Computed values

Formula & Space group & Theory & Offset of the lowest direct bandgap above the fundamental bandgap in one-shot GW before excitonic corrections [eV] \\
\hline
chalcopyrite silver gallium telluride & - & G0W0@r2SCAN & 0.00 \\
Y3GaO6 & Cmc2_1, No. 36 & G0W0@r2SCAN & 0.16 \\
α-germanium nitride & - & G0W0@r2SCAN & 0.05 \\
wolframite-type scandium niobate & - & G0W0@r2SCAN & 0.04 \\
Sc2GeTe4 & R-3m, No. 166 & G0W0@r2SCAN & 0.36 \\
Tl3AsO4 (thallium(I) arsenate) & P6_3, No. 173 & G0W0@r2SCAN & 0.21 \\
In2GeS & I-42d & G0W0@r2SCAN & 0.00 \\
ilmenite-type ZnTiO3 & R-3 & G0W0@r2SCAN & 0.02 \\
Mg2SiSe4 & Pnma, No. 62 & G0W0@r2SCAN & 0.00 \\